Simulation summary

compound; symmetry; method; remark; r2SCAN gap with SOC [eV]
C₁₅H₁₄BrNO₄; P1; r2SCAN + SOC; -; 4.57
HgZnS2; Pmn21; r2SCAN + SOC; -; 0.86
Sr3SnSe4; Pmm2; r2SCAN + SOC; -; 0.83
YAgNa₂F₆; P2₁/c; r2SCAN + SOC; -; 3.28
LiBe2AlTe4; I-42m; r2SCAN + SOC; -; 2.20
BiNaFr₂Br₆; Fm-3m; r2SCAN + SOC; -; 2.71
Ba4CaCu2O6(CO3); Amm2; r2SCAN + SOC; Its Cu is formally divalent, but has no moment here. Opposed spins weren't tried, and may lie lower and have a far wider gap, so this state and its values may be false; 0.55
K3NaTl4Br8; R-3m; r2SCAN + SOC; -; 3.31
Li3Rh2IrO6; C2/m; r2SCAN + SOC; -; 1.43
Y₂TeO₆; P2₁2₁2₁; r2SCAN + SOC; -; 4.13
MoO₂(OH)₂·H₂O; Pc; r2SCAN + SOC; -; 2.92
C₁₂H₇BrCl₂O₃S; P-1; r2SCAN + SOC; -; 3.53